Simulation summary

1. gas-phase reaction Bi(OEt)3 → Bi(OH)(OEt)2 + C2H4: ωB97M-V//PBE0-D3(BJ) (remark: not checked against measurements) ΔH^‡(298 K), single step 252.8 kJ mol⁻¹, ΔG‡ (298 K, 1 bar), one step 251 kJ mol⁻¹, ΔG‡ (500 K, 1 bar), one step 250 kJ mol⁻¹, ΔG‡ (700 K, 1 bar), one step 249 kJ mol⁻¹
2. the gas-phase reaction Hf(OMe)3(OiPr) → Hf(OH)(OMe)3 + propene: r2SCAN-D4//PBE0-D3(BJ) (remark: not checked against measurements) ΔH^‡(298 K), single step 243.9 kJ mol⁻¹